DFT results

1. interstitial H near the HfO$_{2}$/Si(001) interface, 2.2 Å into the amorphous HfO2 from interface 1, the upper (001) face of Si against HfO2, bonded to 1 O at charge +1, bonded to 1 Hf + 1 Si at charge -1, Fermi level at the VBM of Si, against H2 molecules: r2SCAN meta-GGA (remark: one site in one model; not checked against measurements) formation energy (charge +1) -0.67 eV
2. Si$_{2}$Cl$_{6}$(ads) on TiN(111) with oxygen termination (1 ML, next nitrogen sites) and an H:O ratio of 1:3 in the terminating layer, H being bound to O, associative (non-dissociative) adsorption at 1.08 nm⁻²: r2SCAN+rVV10 (remark: an idealized termination) deformation energy of the surface 0.00 eV, deformation energy of the adsorbate 0.08 eV, interaction energy of the deformed adsorbate and surface -0.78 eV, nonlocal dispersion term of the adsorption energy -0.55 eV